Simulation summary

GLLB-SC predicts that CsKMgSe2 (P-4m2) has a mean electron mass of 0.37 m_e.